| Crystal | Space group | Functional | min. optical phonon freq. at Γ (imag. as negative) [1/cm] |
|---|---|---|---|
| ordered Hf0.6Zr0.4Se2 | No. 164 | r2SCAN+rVV10 | 12.54 |